DFT results

Within rVV10, C<sub>8</sub>H<sub>4</sub>N<sub>2</sub>Se<sub>2</sub> (P2<sub>1</sub>/c, #14) (same cell size and shape as C<sub>8</sub>H<sub>4</sub>N<sub>2</sub>S<sub>2</sub>) (remark: doubtful) is found to have an electron effective mass of 3.63 electron masses.
LaPtAs (I4<sub>1</sub>md, #109) was studied in MACE-MPA-0 (machine-learned potential) (remark: without LO-TO splitting), where its highest zone-center phonon equals 197 cm⁻¹.